{"formula": "Li_W substitutional defect in amorphous W36Si14N50", "case": "unweighted average over sites", "xc": "RPBE on r2SCAN geometries", "remark": "not checked against measurements; a learned potential made the glass; only 1 site gave a value; sites were chosen for an easy hop of the host's atom", "attractive interaction energy with a neighbouring W vacancy (negative if repulsive) [eV]": -0.27, "activation energy offset from tungsten self-diffusion by vacancy hopping (migration energy difference minus vacancy binding energy) [eV]": -0.98}